## C38H22 (P2_1/c, #14), under an applied pressure of 0.5 GPa
HSE06+D3(BJ) results
calculated E_gap: 1.86 eV